Simulation summary

We ran harmonic transition-state theory on rev-vdW-DF2 on the reaction CH3CHCH2* → CH3CHCH* + H* on Mo(110) (remark: this method missed its lab check on barriers) and found that its log10 of the rate constant of the forward reaction in s⁻¹ at 200 °C is 10.2, its log10 of the rate constant of the forward reaction in s⁻¹ at 300 °C is 10.8, its log10 of the rate constant of the forward reaction in s⁻¹ at 400 °C is 11.2, its base-10 logarithm of the per-site reverse rate constant in s⁻¹ at 300 °C and unit coverages is 5.0 and its log10 of the reaction probability per incident gas molecule at 300 °C is 0.0.
We ran harmonic transition-state theory on rev-vdW-DF2 on the reaction IrO(EtCp)* → IrO* + (EtCp)* on Ir(111) (remark: this method missed its lab check on barriers; a much lower path may exist; DFT didn't follow the whole path) and found that its log10 of the rate constant of the forward reaction in s⁻¹ at 200 °C is 1.2, its log10 of the rate constant of the forward reaction in s⁻¹ at 300 °C is 3.1, its log10 of the rate constant of the forward reaction in s⁻¹ at 400 °C is 4.5 and its base-10 logarithm of the per-site reverse rate constant in s⁻¹ at 300 °C and unit coverages is -2.3.
When the cleavage of adsorbed SiHOC(CF3)(CHC(CF3)(O)) into surface-bound hexafluoroacetylacetonate and SiH on the (211) face of rhodium (hfac: hexafluoroacetylacetonate) is calculated with harmonic transition-state theory on r2SCAN+rVV10//rev-vdW-DF2 (remark: the same calculation in rev-vdW-DF2 missed its lab check on barriers; a lower path, on which other bonds change too, may exist; the saddle is mainly another motion than the bond's breaking; the slab's lower magnetic state isn't used), the log10 of the rate constant of the forward reaction in s⁻¹ at 200 °C is 4.2, the log10 of the rate constant of the forward reaction in s⁻¹ at 300 °C is 5.6, the log10 of the rate constant of the forward reaction in s⁻¹ at 400 °C is 6.6 and the base-10 logarithm of the per-site reverse rate constant in s⁻¹ at 300 °C and unit coverages is -0.4.
When the CH3C(C)C(CH)CH3 + O → CH3C(C)C(C)CH3 + OH reaction with all species adsorbed on Ru(0001) is calculated with harmonic transition-state theory on optB88-vdW//rev-vdW-DF2 (remark: the same calculation in rev-vdW-DF2 missed its lab check on barriers), the log10 of the forward rate constant in s⁻¹ at 200 °C, per site at unit coverages is -2.1, the log10 of the forward rate constant in s⁻¹ at 300 °C, per site at unit coverages is 0.6, the log10 of the forward rate constant in s⁻¹ at 400 °C, per site at unit coverages is 2.5 and the base-10 logarithm of the per-site reverse rate constant in s⁻¹ at 300 °C and unit coverages is 4.2.
When *HCN → *CH + *N over Cu(111) is calculated with harmonic transition-state theory on rev-vdW-DF2 (remark: this method missed its lab check on barriers), the log10 of the rate constant of the forward reaction in s⁻¹ at 200 °C is -13.0, the log10 of the rate constant of the forward reaction in s⁻¹ at 300 °C is -8.8, the log10 of the rate constant of the forward reaction in s⁻¹ at 400 °C is -5.9, the base-10 logarithm of the per-site reverse rate constant in s⁻¹ at 300 °C and unit coverages is 7.9 and the log10 of the reaction probability per incident gas molecule at 300 °C is -20.9.
We ran harmonic transition-state theory on RPBE//rev-vdW-DF2 on CH* -> C* + H* on Al-terminated RuAl(100) (remark: the barrier may be too low, as DFT didn't follow the whole path) and found that its log10 of the rate constant of the forward reaction in s⁻¹ at 200 °C is -3.5, its log10 of the rate constant of the forward reaction in s⁻¹ at 300 °C is -0.6, its log10 of the rate constant of the forward reaction in s⁻¹ at 400 °C is 1.4 and its base-10 logarithm of the per-site reverse rate constant in s⁻¹ at 300 °C and unit coverages is 2.9.
When the reaction MoH(NH2)Cp2* → Mo(NH2)Cp2* + H* on Mo/N-terminated β-Mo2N(001) is calculated with harmonic transition-state theory on rev-vdW-DF2 (remark: this method missed its lab check on barriers), the log10 of the rate constant of the forward reaction in s⁻¹ at 200 °C is 8.5, the log10 of the rate constant of the forward reaction in s⁻¹ at 300 °C is 9.3, the log10 of the rate constant of the forward reaction in s⁻¹ at 400 °C is 9.9 and the base-10 logarithm of the per-site reverse rate constant in s⁻¹ at 300 °C and unit coverages is 9.7.